Simulation summary

Task: estimate the ωB97M(2)//PBE0-D3(BJ) result for the gas-phase reaction Sc(NH2)3 → Sc(NH2)2 + NH2 (remark: not checked against measurements).
Answer: reaction enthalpy for bond cleavage at 298 K 423.0 kJ mol⁻¹

Task: estimate the ωB97M-V//PBE0-D3(BJ) result for the gas-phase reaction Fe(CO)4(PMe3) → Fe(CO)3(PMe3) + CO (remark: this method missed its lab check; unsure, as CCSD(T) disagrees; a ground state's spin is unsure).
Answer: reaction enthalpy for bond cleavage at 298 K 154.1 kJ mol⁻¹, ΔG$_{rxn}$ at 298 K and 1 bar 95 kJ mol⁻¹, ΔG$_{rxn}$ at 500 K and 1 bar 54 kJ mol⁻¹ and ΔG$_{rxn}$ at 700 K and 1 bar 14 kJ mol⁻¹

Task: estimate the CCSD(T)//PBE0-D3(BJ) result for the gas-phase reaction Sr(acnac)2 → Sr(acnac) + acnac (acnac: 4-methylamino-3-penten-2-onato) (remark: not checked against measurements).
Answer: reaction enthalpy for bond cleavage at 298 K 443.2 kJ mol⁻¹

Task: estimate the PBE0-D3(BJ) result for the gas-phase reaction GaHMe2 → GaMe2 + H (remark: not checked against measurements).
Answer: reaction enthalpy for bond cleavage at 298 K 323.8 kJ mol⁻¹ and ΔS(298 K, 1 bar) for the reaction 115 J/(mol K)